H interstitial in an amorphous In-Ga mixed oxide (In:Ga = 1:5 by moles of metal), charge -1, as a hydroxyl whose O is bonded to Ga at 1.92 Å, In at 2.24 Å, with the next O 1.62 Å from H by DFT (r2SCAN) (remark: a learned potential made the glass; this method's wavenumbers just missed their lab check) → O-H stretching frequency in the harmonic approximation 3091 cm-1, oxygen–hydrogen bond length 0.996 Å, Bader charge on H 0.64 e
Si(100)-(2×1):H with one H per dimer atom, MoO2Cl2 adsorbed on a full inhibitor layer of butylphosphonic acid (bound by BuPO3H2 + H* → PC4H10O3* + H2; 5.1 per nm²), less one molecule per cell,, 1.18 nm² cell by r2SCAN+rVV10 (remark: not checked against measurements; includes a rearrangement of the surface) → molecular adsorption energy (negative if bound) -0.95 eV
CHC-covered Ru(10$\bar{1}$5), 1.35 nm² cell by optB88-vdW//rev-vdW-DF2 (remark: the surface itself rearranges) → integral formation energy per adsorbate at 11.1 nm⁻², CH$_{4}$(g)/H$_{2}$(g) references 2.57 eV
gas-phase addition pathway from RuOF$_{4}$ + CH$_{3}$OH to Ru(CH$_{3}$O)(OH)F$_{4}$ by ωB97X-D3(BJ) → first reactant's Hirshfeld charge on ruthenium 1.00 e, r(H-O) for the reacting bond of reactant 2 0.96 Å, MBO of the reacting H–O bond in reactant 2 0.98
amorphous Al$_{2}$O$_{3}$ on single-layer MoS$_{2}$, O atom (bonded to 3 Al at 1.82 to 1.88 Å; 6.5 Å into the amorphous Al2O3 from the interface) in a stack by r2SCAN ΔSCF on HSE06+D3(BJ) geometries (remark: atoms' shifts narrowly missed their lab check; one small model of the interface) → O 1s BE shift (reference: mean peak position inside the amorphous Al$_{2}$O$_{3}$ film) -0.59 eV
aqueous [Hf(HPO$_{4}$)(OH)$_{3}$(H$_{2}$O)$_{2}$]⁻ ion, distorted octahedral, singlet, ligand bound by 1 phosphoryl O, protonated at phosphoryl O; ligand, in any protonation state: phosphate by B3LYP-D4/C-PCM with no outer waters → highest harmonic vibrational frequency 3847 cm-1
Ir adatom on freestanding pristine 1H-MoS$_{2}$ monolayer, biaxially stretched by 6%, where it lands, in a periodic sheet of 81 atoms by r2SCAN+rVV10 → E$_{HOMO}$ − E$_{vac}$ (atom side) -5.76 eV, LUMO energy relative to the vacuum level on the atom's side -5.28 eV
wurtzite-type Al$_{0.75}$Sc$_{0.25}$N containing O at 12.5% of anion sites and charge-balancing cation vacancies at 4.17% of cation sites, stress-free, one quasi-random Al34Sc12N42O6 cell by DFT (r2SCAN) (remark: the same calculation in r2SCAN+rVV10 missed its lab check) → high-frequency dielectric constant perpendicular to the c axis 4.53, ion-clamped dielectric constant parallel to c 4.67